| compound | space group | case | method | density of states within about 0.2 eV of the Fermi level [states/eV per atom] |
|---|---|---|---|---|
| monoclinic Pt5Ge(110) surface | C2/m, #12 | 4.5 Å film | BEEF-vdW | 1.219 |